Calculations on ordered PtGe₀.₃₇₅Si₀.₆₂₅ (space group Pm, No. 6) (+2% uniaxial deformation along [100], cell otherwise fixed) with r2SCAN meta-GGA yield a mean distance to the nearest neighbour of 2.437 Å, a shortest distance from Ge to its first shell of neighbours of 2.505 Å and a longest distance from Ge to its first shell of neighbours of 2.983 Å.
With DFT (PBE), we obtain for HfSiO₄ (space group F4̄3m, No. 216) (with the lattice vectors of GeSiO₄) a mean distance to the nearest neighbour of 1.590 Å.